Computed values

Compound  Symmetry  System  Method  Remark  Result
YSbO$_{4}$  I4$_{1}$/a  -  HISS  doubtful: the cell is unstable against strain in DFT  bulk modulus 152 GPa
CaRuO$_{4}$  I4$_{1}$/a  -0.5% (001) biaxial strain  DFT (r2SCAN)  -  lowest optical phonon at the zone centre (negative if imaginary) 59.50 cm⁻¹
YCuInGa4  P4/mmm  -  DFT (LDA)  doubtful: it includes the strain energy of another functional's geometry  energy of formation -0.32 eV per atom
In$_{3}$N$_{2}$As  I$\bar{4}$m2  -  SG4  -  volume 19.0 Å³ per atom
hexagonal Co2Ge  P63/mmc  -  DFT (LDA)  -  density of states within about 0.2 eV of the Fermi level 1.071 states/eV per atom
TaHfMo$_{2}$P$_{4}$  Pmm2  -  hybrid DFT (HSE06)  -  theoretical band gap 0.00 eV
RuPSe  P2$_{1}$/c  -  hybrid DFT (HSE06)  -  volume 16.0 Å³ per atom
Cr$_{2}$Zn  I4/mmm  -  mBEEF  not the ground state; doubtful  energy of formation 0.34 eV per atom